Computed values

Mg-W co-doped wurtzite AlN with 6.25% Mg and 2.08% W on the cation sites, unstressed, disorder represented by a single Al₄₄Mg₃WN₄₈ quasirandom cell; DFT (LDA) (remark: the same calculation in r2SCAN+rVV10 missed its lab check); optical dielectric constant normal to the c-axis: 4.65; ε∞ parallel to c: 4.97
wurtzite AlN containing 12.5 at.% boron relative to total cations, unstressed, disorder represented by a single Al₄₂B₆N₄₈ quasirandom cell; DFT (PBEsol) (remark: the same calculation in r2SCAN+rVV10 missed its lab check); optical dielectric constant normal to the c-axis: 4.66; ε∞ parallel to c: 4.88
wurtzite Al₀.₆₇Sc₀.₃₃N with 2.08% of the anions replaced by As, unstressed, disorder represented by a single Al₃₂Sc₁₆N₄₇As quasirandom cell; DFT (LDA) (remark: the same calculation in r2SCAN+rVV10 missed its lab check); optical dielectric constant normal to the c-axis: 5.52; ε∞ parallel to c: 5.89
wurtzite Al0.75Sc0.25N with Ga on 8.33% of the cation sites, (0001) film at -1% biaxial strain, one quasi-random Al32Sc12Ga4N48 cell; DFT (LDA) (remark: the same calculation in r2SCAN+rVV10 missed its lab check); optical dielectric constant normal to the c-axis: 5.22; ε∞ parallel to c: 5.47
wurtzite Al0.67Sc0.33N with B on 16.7% of the cation sites, (0001) film at +2% biaxial strain, one quasi-random Al24Sc16B8N48 cell; DFT (LDA) (remark: the same calculation in r2SCAN+rVV10 missed its lab check); optical dielectric constant normal to the c-axis: 5.80; ε∞ parallel to c: 6.03
wz-GaN with Sc on 25% of all cation sites, added plane by plane to adjacent (0001) layers, Ga₃₆Sc₁₂N₄₈ cell at its equilibrium lattice parameters; DFT (r2SCAN) (remark: the same calculation in r2SCAN+rVV10 missed its lab check); optical dielectric constant normal to the c-axis: 5.79; ε∞ parallel to c: 5.71
wurtzite Zn0.67Mg0.33O with Hf on 2.08% of the cation sites and compensating vacancies on 2.08% of the cation sites, stress-free, one quasi-random Zn30Mg16HfO48 cell; r2SCAN+rVV10 (remark: this method missed its lab check); optical dielectric constant normal to the c-axis: 3.63; ε∞ parallel to c: 3.71
wurtzite AlN containing 33.3 at.% scandium relative to total cations, unstressed, disorder represented by a single Al₃₂Sc₁₆N₄₈ quasirandom cell; r2SCAN+rVV10 (remark: this method missed its lab check); optical dielectric constant normal to the c-axis: 4.97; ε∞ parallel to c: 5.21
wurtzite AlN containing 33.3 at.% yttrium relative to total cations, (0001) film, +3% biaxial strain, one Al₃₂Y₁₆N₄₈ SQS; DFT (PBEsol) (remark: the same calculation in r2SCAN+rVV10 missed its lab check); optical dielectric constant normal to the c-axis: 5.71; ε∞ parallel to c: 5.87
w-AlN with 18.8% Zr and 6.25% compensating vacancies on the cation sublattice, unstressed, disorder represented by a single Al₃₆Zr₉N₄₈ quasirandom cell; DFT (LDA) (remark: the same calculation in r2SCAN+rVV10 missed its lab check); optical dielectric constant normal to the c-axis: 5.36; ε∞ parallel to c: 5.64
Zn-Si co-doped wurtzite AlN with 12.5% Zn and 12.5% Si on the cation sites, unstressed, disorder represented by a single Al₃₆Zn₆Si₆N₄₈ quasirandom cell; hybrid DFT (HSE06) (remark: the same calculation in r2SCAN+rVV10 missed its lab check); optical dielectric constant normal to the c-axis: 4.30; ε∞ parallel to c: 4.49
wurtzite Al₀.₈₃Sc₀.₁₇N containing 4.17 at.% lutetium relative to total cations, unstressed, disorder represented by a single Al₃₈Sc₈Lu₂N₄₈ quasirandom cell; DFT (r2SCAN) (remark: the same calculation in r2SCAN+rVV10 missed its lab check); optical dielectric constant normal to the c-axis: 4.70; ε∞ parallel to c: 4.88
Ga-Gd co-doped wurtzite AlN with 16.7% Ga and 16.7% Gd on the cation sites, unstressed, disorder represented by a single Al₃₂Ga₈Gd₈N₄₈ quasirandom cell; DFT (r2SCAN) (remark: the same calculation in r2SCAN+rVV10 missed its lab check); optical dielectric constant normal to the c-axis: 5.04; ε∞ parallel to c: 5.13
wurtzite GaN with Sr on 4.17% of the cation sites and Hf on 4.17% of the cation sites, stress-free, one quasi-random Ga44Sr2Hf2N48 cell; hybrid DFT (HSE06) (remark: the same calculation in r2SCAN+rVV10 missed its lab check); optical dielectric constant normal to the c-axis: 5.23; ε∞ parallel to c: 5.39
wurtzite Al0.67Sc0.33N with B on 16.7% of the cation sites, stress-free, one quasi-random Al24Sc16B8N48 cell; DFT (r2SCAN) (remark: the same calculation in r2SCAN+rVV10 missed its lab check); optical dielectric constant normal to the c-axis: 5.28; ε∞ parallel to c: 5.37
hexagonal wurtzite Al₀.₇₅Sc₀.₂₅N with a cation-site Hf fraction of 4.17% and an anion-site C fraction of 4.17%, unstressed, disorder represented by a single Al₃₄Sc₁₂Hf₂C₂N₄₆ quasirandom cell; DFT (LDA) (remark: the same calculation in r2SCAN+rVV10 missed its lab check); optical dielectric constant normal to the c-axis: 5.39; ε∞ parallel to c: 5.81
wurtzite AlN containing 16.7 at.% boron relative to total cations, unstressed, disorder represented by a single Al₄₀B₈N₄₈ quasirandom cell; hybrid DFT (HSE06) (remark: the same calculation in r2SCAN+rVV10 missed its lab check); optical dielectric constant normal to the c-axis: 4.26; ε∞ parallel to c: 4.43
wurtzite AlN containing 33.3 at.% gadolinium relative to total cations, unstressed, disorder represented by a single Al₃₂Gd₁₆N₄₈ quasirandom cell; DFT (LDA) (remark: the same calculation in r2SCAN+rVV10 missed its lab check); optical dielectric constant normal to the c-axis: 5.91; ε∞ parallel to c: 5.95
wurtzite AlN with Cr on 8.33% of the cation sites, stress-free, one quasi-random Al44Cr4N48 cell; r2SCAN+rVV10 (remark: this method missed its lab check; the cell is held, and may deform if free); optical dielectric constant normal to the c-axis: 4.75; ε∞ parallel to c: 5.03
wurtzite GaN with Gd on 33.3% of the cation sites, (0001) film at -2% biaxial strain, one quasi-random Ga32Gd16N48 cell; DFT (PBEsol) (remark: the same calculation in r2SCAN+rVV10 missed its lab check); optical dielectric constant normal to the c-axis: 6.81; ε∞ parallel to c: 6.89
wurtzite AlN with B on 16.7% of the cation sites, (0001) film at -3% biaxial strain, one quasi-random Al40B8N48 cell; r2SCAN+rVV10 (remark: this method missed its lab check); optical dielectric constant normal to the c-axis: 4.26; ε∞ parallel to c: 4.61
Ca-Ti co-doped wurtzite AlN with 4.17% Ca and 4.17% Ti on the cation sites, unstressed, disorder represented by a single Al₄₄Ca₂Ti₂N₄₈ quasirandom cell; hybrid DFT (HSE06) (remark: the same calculation in r2SCAN+rVV10 missed its lab check); optical dielectric constant normal to the c-axis: 4.32; ε∞ parallel to c: 4.52
wurtzite Al0.75Sc0.25N with Mg on 8.33% of the cation sites and Zr on 8.33% of the cation sites, stress-free, one quasi-random Al28Sc12Zr4Mg4N48 cell; hybrid DFT (HSE06) (remark: the same calculation in r2SCAN+rVV10 missed its lab check); optical dielectric constant normal to the c-axis: 4.86; ε∞ parallel to c: 5.12
hexagonal wurtzite GaN with a cation-site Be fraction of 4.17% and an anion-site O fraction of 4.17%, unstressed, disorder represented by a single Ga₄₆Be₂N₄₆O₂ quasirandom cell; DFT (PBEsol) (remark: the same calculation in r2SCAN+rVV10 missed its lab check); optical dielectric constant normal to the c-axis: 5.73; ε∞ parallel to c: 5.91
wurtzite Zn0.67Mg0.33O with Sr on 8.33% of the cation sites, stress-free, one quasi-random Zn28Mg16Sr4O48 cell; DFT (r2SCAN) (remark: the same calculation in r2SCAN+rVV10 missed its lab check); optical dielectric constant normal to the c-axis: 3.60; ε∞ parallel to c: 3.65
wurtzite AlN containing 8.33 at.% boron relative to total cations, (0001) film, +3% biaxial strain, one Al₄₄B₄N₄₈ SQS; r2SCAN+rVV10 (remark: this method missed its lab check); optical dielectric constant normal to the c-axis: 4.37; ε∞ parallel to c: 4.48
wurtzite ZnO containing 50 at.% cadmium relative to total cations, unstressed, disorder represented by a single Zn₂₄Cd₂₄O₄₈ quasirandom cell; r2SCAN+rVV10 (remark: this method missed its lab check; the gap is narrow, which makes responses unsure); optical dielectric constant normal to the c-axis: 5.98; ε∞ parallel to c: 5.79
wurtzite ZnO containing 41.7 at.% beryllium relative to total cations, unstressed, disorder represented by a single Zn₂₈Be₂₀O₄₈ quasirandom cell; hybrid DFT (HSE06) (remark: the same calculation in r2SCAN+rVV10 missed its lab check); optical dielectric constant normal to the c-axis: 3.42; ε∞ parallel to c: 3.50
wurtzite GaN containing 8.33 at.% lanthanum relative to total cations, unstressed, disorder represented by a single Ga₄₄La₄N₄₈ quasirandom cell; r2SCAN+rVV10 (remark: this method missed its lab check); optical dielectric constant normal to the c-axis: 5.82; ε∞ parallel to c: 5.95